hexagonal close-packed Os / DFT (LDA) / electronic DOS in a window of about ±0.2 eV centered on the Fermi energy 0.585 states/eV per atom / average Fermi velocity 8.117 10⁵ m/s
TiWSi2 in Pmc21, +1% biaxial strain in the (001) plane / DFT-PBEsol / electronic DOS in a window of about ±0.2 eV centered on the Fermi energy 0.694 states/eV per atom / strain energy 2.836 meV/atom / mean in-plane stress σ∥ (positive = tensile) 3.336 GPa